Simulation summary

| formula | space group | system | functional | remark | specific surface energy [J/m^2] | experiment |
|---|---|---|---|---|---|---|
| orthorhombic Be1 Mn1 V1 | Ama2 | (010)-oriented surface, 7.7 Å thick | MACE-MPA-0 (machine-learned potential) | - | 2.56 | - |
| monoclinic Ga1 In3 N4 | Cm | (010)-oriented surface, 8.6 Å thick | optB88-vdW | doubtful: it includes the strain energy of another functional's geometry | 1.52 | - |
| NiAs-type NiBi | - | (112̄0)-oriented surface, 10.3 Å thick | LDA | doubtful: it includes the strain energy of another functional's geometry | 1.02 | - |
| tetragonal Al1 In1 Sb2 | I4̄2d | (110)-oriented surface, 4.5 Å thick | PBEsol | - | 0.46 | - |
| orthorhombic Ni3 Pd2 | Immm | (001)-oriented surface, 6.8 Å thick | MACE-MPA-0 (machine-learned potential) | - | 1.56 | - |
| B2 NiAl | - | (110)-oriented surface, 18.2 Å thick | EAM (force field) | - | 1.89 | - |
| cubic Pt1 Si1 Zr1 | F4̄3m | (110)-oriented surface, 6.4 Å thick | rev-vdW-DF2 | doubtful: it includes the strain energy of another functional's geometry | 2.24 | - |
| monoclinic Ge1 Hf1 O7 Sc2 | Cm | (010)-oriented surface, 13.2 Å thick | r2SCAN | - | 1.30 | - |
| fluorite CdF₂ | - | (110)-oriented surface, 11.2 Å thick | WC | doubtful: it includes the strain energy of another functional's geometry | 0.51 | - |
| CuPt-ordered GaAlAs₂ | - | (112̄0)-oriented surface, 10.1 Å thick | r2SCAN | - | 0.80 | - |
| tetragonal As1 Nb1 | I4₁md | (100)-oriented surface, 6.9 Å thick | SCAN | doubtful: it includes the strain energy of another functional's geometry | 2.36 | - |
| rhombohedral C1 Hf2 O1 | R3̄m | (101̄0)-oriented surface, 4.7 Å thick | r2SCAN | doubtful: it includes the strain energy of another functional's geometry | 2.36 | - |
| face-centered cubic Au | - | (311)-oriented surface, 8.6 Å thick | PBE | doubtful: it includes the strain energy of another functional's geometry | 0.91 | Au (Fm-3m): mean surface energy 1.41 J/m² (near melting point) |
| orthorhombic Co1 Ir1 Ni1 Si6 | Imm2 | (100)-oriented surface, 7.6 Å thick | PBE | doubtful: it includes the strain energy of another functional's geometry | 1.52 | - |
| hexagonal Eu1 Ge2 | P6/mmm | (112̄0)-oriented surface, 11.0 Å thick | PBE | - | 0.53 | - |
| orthorhombic Ge2 Hf1 Ti1 | Amm2 | (010)-oriented surface, 3.8 Å thick | LDA | doubtful: it includes the strain energy of another functional's geometry | 2.05 | - |
| Al2Cu | C2/m | (001) surface, 13.5 Å film | PBE | - | 0.71 | - |
| InGa2Al2As5 | R3m | (11-20) surface, 8.2 Å film | r2SCAN | doubtful: it includes the strain energy of another functional's geometry | 0.69 | - |
| Si2N2O | Cmc21 | (110) surface, 9.4 Å film | PBEsol | - | 1.93 | - |
| face-centered cubic Ni | - | (001)-oriented surface, 5.2 Å thick | SevenNet-l3i5 (machine-learned potential) | - | 2.13 | Ni (Fm-3m): mean surface energy 2.28 J/m² (crystal-vapor) |
| Ge2Sb2Te5 | Cm | (010) surface, 9.0 Å film | PBEsol | - | 0.25 | - |
| cubic S | Pm3̄m | (001)-oriented surface, 5.1 Å thick | PBEsol | - | 0.32 | - |
| orthorhombic Si4 Ti1 Zr1 | Amm2 | (010)-oriented surface, 5.4 Å thick | PET-OMat-S (machine-learned potential) | - | 1.88 | - |
| tetragonal C1 N2 Ti3 | I4/mmm | (001)-oriented surface, 19.1 Å thick | PET-MAD-S 1.6 (machine-learned potential) | - | 1.33 | - |